1. product complex for the gas-phase ligand-exchange reaction TiF4 + AlCl3 → TiClF3 + AlCl2F, singlet: ωB97X-D3(BJ) ΔS with respect to the free reactants at 298 K and 1 bar -153.5 J/(mol K), F–Al distance for the extra bond between the two reactants 1.78 Å, MBO(F–Al) for the additional bond between reactants 1 and 2 0.66, total Hirshfeld charge of the reactant 1 fragment -0.05 e
2. F-terminated amorphous SiO2 (4.1 F nm⁻²), Cl atom (bonded to Si of the surface) of reacted BCl3 (split into BCl2 (on O) and Cl (on Si)), coverage 0.69 per nm²: r²SCAN ΔSCF on r²SCAN+rVV10 geometries (remark: not checked against measurements; one small patch, and a learned potential made the glass; the surface is metastable, as it has a lower form; other products may be lower) Cl 2p3/2 CLS vs. B-bonded Cl in gas-phase BCl3 -0.83 eV, initial-state part of BE(Cl 2p3/2) − BE(2p3/2 of B-bonded Cl in BCl3 gas) 0.12 eV, Cl 2p3/2 final-state shift (screening part only) vs. B-bonded Cl in BCl3(g) -0.95 eV
3. Cu2O(100) with 5.6 bridging OH per nm² (a model of copper's native oxide) versus amorphous TiO2 with 4.1 OH per nm², initial uptake of TiCl4 with no inhibitor, precursor at 10 Pa: transition-state theory on rev-vdW-DF2//r²SCAN+rVV10 (no better than guessing on published processes) (remark: this method missed its lab check on sticking probabilities; first steps on ideal surfaces, not a film's selectivity; one patch of a glass that a learned potential made; this approach missed its lab check on selectivity; uptake on TiO2 may be too high) log₁₀ of the uptake selectivity ratio, oxidized Cu over TiO2, at 150 °C -0.1, log₁₀ of the uptake selectivity ratio, oxidized Cu over TiO2, at 250 °C -0.6
4. m-Hf0.5Zr0.5O2 (111) slab in vacuum (P21/c, 8 cation layers), Hf and Zr in alternate planes, with 4 × (O replaced by 2 F) on each face per 49 Å² cell: LDA on r²SCAN+rVV10 geometries (remark: not checked against measurements) E_surf (mean of both faces, relative to the crystal and free HF and H2O at 0 K) -0.84 J m-2, excess energy over the bulk monoclinic (P21/c) polymorph and free HF and H2O molecules at 0 K -160.1 meV per cation, substitution energy per O replaced with 2 F, relative to the clean slab, with HF as reactant and H2O as by-product (negative if exothermic) -1.849 eV, unsigned vacuum potential jump ΔV_vac between opposite faces 0.03 eV
5. clean α-Al2O3(0001) surface, ordered monolayer of the thiol C11H24OS (R-SH → RS* + H*, R = 11-hydroxyundecyl, H* on a surface anion), 2.56 molecules per nm², 1 per cell: BEEF-vdW on rev-vdW-DF2 geometries (remark: not checked against measurements) energy change per molecule on reaction of the gas with the uncoated surface (negative if energy is released) -1.71 eV
6. hydroxylated (-111) face of monoclinic-phase HfO2 with singly coordinated OH at 2.3 nm⁻² and bridging OH at 2.3 nm⁻², band of the antisymmetric Hf-O stretch of O bonded to three Hf (mixed with the skeletal bend at Hf bonded to Cl and six O; one mode per cell) at the reacting site before the step O-HfCl3* + H2O → O-HfCl2(OH)* + HCl (earlier: HfCl4 binds at O-H and loses Cl as HCl), 1.3 nm² cell: r²SCAN+rVV10 average interatomic distance in the bonds that stretch 2.020 Å, bond-parallel Cartesian force constant k_∥ between the two bonded atoms 9.9 eV/Å², proportion of the band due to the named motion 40 %
7. the reaction H2O* + I* → HI* + OH* on Mo(111): non-spin-polarized r²SCAN+rVV10//rev-vdW-DF2 (remark: the same calculation in rev-vdW-DF2 missed its lab check; these minima needn't be the lowest) forward barrier height from the neighboring reactant-side minimum to the saddle point 1.727 eV, activation energy for the back reaction from the local minimum just after the saddle point 0.043 eV
8. gas-phase reaction Si(NCO)4 + H2O → Si(NCO)3(OH) + HNCO: CCSD(T)//PBE0-D3(BJ) (remark: not checked against measurements; the barrier from the reactants' complex may be much higher) ΔH‡ (298 K), one step, relative to separated reactants 108.1 kJ/mol